Pb7SnSe3Te5 in P1, neutral Pb vacancy (site 6 of 7), 32-atom cell, from the pure elements by vdW-DF-cx (remark: doubtful: it includes the strain energy of another functional's geometry) -> defect formation energy 1.7 eV
Au3In4Sn2 in I-4m2 by r2SCAN -> ΔEf -0.2 eV per atom
PtSe in Fm-3m by SevenNet-l3i5 (machine-learned potential) -> G_Hill 32.74 GPa, polycrystalline Young's modulus (Hill) 90.99 GPa, elastic modulus C11 220.7 GPa, elastic modulus C12 95.48 GPa, elastic modulus C44 20.56 GPa, ν_VRH 0.390
TaIr3 in R-3m by HSE06 -> N(E) within ~0.4 eV of EF 0.282 states/eV per atom
silver indium selenide in R-3m, rhombohedral, As_{Ag} center, site fraction 1/13 by MACE-MPA-0 (machine-learned potential) -> ΔE_sub 0.3 eV
ZnGa6SnN8 in Pm, monoclinic, Ga_{i}^{0} center, supercell size: 32 atoms by PBEsol (remark: doubtful) -> computed maximum gap around the Fermi energy 0.284 eV
Ga6N5P in R3, rhombohedral by r2SCAN -> cell volume per atom 13 Å3/atom
Ca2FeO3Br in P4/nmm, tetragonal, freestanding sheet, 1L by BEEF-vdW (remark: not the ground state) -> magnetization M 0.6 Bohr magnetons per atom
Ac2MnO2Se2 in P-1, triclinic, V_{O}^{0} center, supercell size: 28 atoms by SCAN -> total magnetization of the cell 0.000 Bohr magnetons, maximum atom-resolved spin moment 4.496 Bohr magnetons
Hf3P in I-4, tetragonal by MGGAC -> N(E) within ~0.4 eV of EF 0.556 states/eV per atom
TiRh2Si (100) surface in I4/mmm, tetragonal, thickness t = 3.9 Å by r2SCAN -> mean nearest-neighbour (NN) spacing 2.441 Å, z_max − z_min of the slab's atomic positions 2.129 Å, shortest interatomic distance 2.441 Å
InGaNAs (010) surface in Cm, monoclinic, thickness t = 7.4 Å by HSE06 -> ionization potential 4.8 eV
Ta2AuAl in P4mm, (110) surface, 10.1 Å film by PBEsol -> specific surface energy 2.1 J/m^2
WMoS4 in Cmm2, sheet, 4 layers by r2SCAN+rVV10 -> electron affinity χ 4.3 eV
InAl4GaTe3Se3 in Cm, monoclinic by MS1 (remark: doubtful: it includes the strain energy of another functional's geometry) -> energy of mixing ΔE_mix (reference states: InGa5Te3Se3 and InAl5Te3Se3, both in space group Cm) -2.026 meV atom⁻¹
ordered Ta0.75Nb0.25Ru in P4/mmm, tetragonal by HSE06 -> ΔEf -0.5 eV per atom
Hf2ZrN2O3 in Amm2, orthorhombic by MACE-MPA-0+D3(BJ) (machine-learned potential) -> ΔEf -2.9 eV per atom
Cr in Im-3m, (311) surface, 11.5 Å film by r2SCAN -> N(E) within ~0.2 eV of EF 0.709 states/eV per atom
La2Ni2GeSi in P4mm, In substituting for Si, 1 in 4 by PBEsol -> ΔE_sub 1.0 eV
Cu2InAlTe4 in I-4, tetragonal by r2SCAN+D4 (remark: doubtful) -> electron effective mass 0.11 m_e
NpOI in P4/nmm, tetragonal, freestanding sheet, 1L by rVV10 -> magnetization M 1.3 Bohr magnetons per atom
Si7GeSn6 in Imm2, orthorhombic, Sn_{Si}^{0} center (site 5 of 7), pure-element reservoirs, 28-atom supercell by PBEsol -> defect formation energy 0.1 eV
Al2MoW4 in R-3m, rhombohedral by PET-OMat-S (machine-learned potential) -> G_Hill 78.24 GPa, polycrystalline Young's modulus (Hill) 209.0 GPa, elastic modulus C11 364.0 GPa, elastic modulus C12 171.1 GPa, elastic modulus C13 113.5 GPa, elastic modulus C33 382.8 GPa
MgZnGa2Al2O8 in Imm2, orthorhombic by PBEsol -> G_Hill 90.40 GPa, polycrystalline Young's modulus (Hill) 234.0 GPa, highest Γ-point phonon frequency of the simulation cell 712.7 cm^-1, energy of mixing ΔE_mix (reference states: MgGaAlO4 and ZnGaAlO4, both in space group Imma) -1.786 meV atom⁻¹, ν_VRH 0.294, longitudinal acoustic velocity (polycrystalline average) 7.957 km/s
ZrRh3Ge2 in P63/mmc by HSE06 -> N(E) within ~0.4 eV of EF 0.234 states/eV per atom
MgGa2Al2 in I4/mmm, tetragonal by PET-OMat-S (machine-learned potential) (remark: without LO-TO splitting) -> highest phonon wavenumber at q = 0 (without LO–TO splitting) 283 cm^-1
Mg3La4Ge (110) surface in P4/mmm, tetragonal, thickness t = 5.6 Å by r2SCAN+SOC (remark: doubtful: it includes the strain energy of another functional's geometry) -> specific surface energy 0.8 J/m^2
BaSrNCl in R3m, rhombohedral, K_{Sr} center, site fraction 1/7 by PBEsol -> computed maximum gap around the Fermi energy 1.610 eV, computed HOMO-LUMO energy gap ΔEHL 0.000 eV
Ba3Zr2PbO9 in P-3m1 by r2SCAN (remark: doubtful) -> directional harmonic mean hole mass ⟨1/mh*⟩⁻¹ 1.259 m_e
LSO in P2_1/c, monoclinic, S_{O} center (site 2 of 5), site fraction 1/20 by HSE06 -> ΔE_sub 3.5 eV
Hf8Sn (100) surface in I4/mmm, tetragonal, thickness t = 4.7 Å by r2SCAN -> workfunction 3.6 eV
Ag2Al (010) surface in Cm, monoclinic, thickness t = 5.8 Å by HISS (remark: doubtful: it includes the strain energy of another functional's geometry) -> specific surface energy 1.0 J/m^2